ordered Ga<sub>0.5</sub>Al<sub>0.5</sub>Sb in #8 by RPBE+D3 → CBM effective mass 0.06 m_0
ZrPtS2Se2, sheet, +1.5% biaxial strain in its plane by DFT (LDA) → CBM effective mass 0.40 m_0
NiZrO3 in R3c by DFT-PBEsol (remark: doubtful) → CBM effective mass 4.14 m_0
CuBr in Fm-3m by optB88-vdW (remark: doubtful) → CBM effective mass 0.31 m_0; vs experiment: CuBr (zinc blende, F-43m): electron mass = 0.21 m_e
Si2GeO6 in C2, +3.6% biaxial strain in the (001) plane by DFT-PBEsol → CBM effective mass 0.54 m_0
ordered Cs<sub>0.5</sub>Na<sub>0.5</sub>F in #123 by DFT (LDA) → CBM effective mass 0.52 m_0
ordered Ge<sub>0.5</sub>Si<sub>0.5</sub>O<sub>2</sub> in #187, at 2 GPa by DFT-PBEsol → CBM effective mass 0.52 m_0
Al8AsPSb6 in Amm2, +5.4% shear strain between [001] and [100] by mBJ → CBM effective mass 0.26 m_0
ordered Sn<sub>0.25</sub>Ge<sub>0.75</sub>Se in #6 by GLLB-SC → CBM effective mass 0.24 m_0
CaTiO2S in P3m1 by DFT-PBE (remark: doubtful) → CBM effective mass 2.00 m_0
ordered Si<sub>0.5</sub>Ge<sub>2.5</sub>N<sub>4</sub> in #6, +0.75% biaxial strain in the (001) plane by DFT (LDA) → CBM effective mass 0.31 m_0
titanium orthosilicate in #3, +3.6% biaxial strain in the (001) plane, other dimensions held by DFT-PBE (remark: doubtful) → CBM effective mass 6.96 m_0